First-principles data

Within HISS, an N vacancy with added H near the interface of SiO2 on the polar faces of GaN (3.9 Å into the GaN from interface 1, the Ga face, (0001), of GaN against SiO2) (remark: one site in one model; the passivant doesn't stay bonded at the defect; the same calculation in HSE06 missed its lab check) is found to have a +2/0 trap level above the GaN valence band edge of 2.58 eV.